Simulation summary

Within r²SCAN+U+rVV10, Cl6CrRbSr [P-31c] is found to have a mean net atomic charge of Rb from Bader analysis of 0.88 e, a mean net atomic charge of Sr from Bader analysis of 1.64 e, a mean net atomic charge of Cr from Bader analysis of 1.68 e and a mean net atomic charge of Cl from Bader analysis of -0.70 e.